First-principles data

YGe in Cmcm, no. 63 | r2SCAN | bulk modulus 82 GPa